DFT results

SnSi5C2 (space group Cm, #8), +3% biaxial strain parallel to (001), zero out-of-plane strain
functional: MACE-MPA-0 (machine-learned potential)
energy relative to the unstrained cell: 18.68 meV/atom
mean in-plane stress, positive in tension: 5.560 GPa

MgZnSSe (space group P3m1, #156), biaxial ε_∥ = -2%, (0001) plane
functional: MACE-MPA-0 (machine-learned potential)
energy relative to the unstrained cell: 6.313 meV/atom
mean in-plane stress, positive in tension: -2.202 GPa

Ga5AlN6 (space group P31m, #157), uniaxially strained by +2% along [11-20]
functional: PET-OMat-S (machine-learned potential)
energy relative to the unstrained cell: 4.401 meV/atom
uniaxial stress, positive in tension: 6.002 GPa

TaWMoN3 (space group R3, #146), biaxial ε_∥ = -1.5%, (0001) plane
functional: PET-MAD-S 1.6 (machine-learned potential)
energy relative to the unstrained cell: 8.169 meV/atom
mean in-plane stress, positive in tension: -8.562 GPa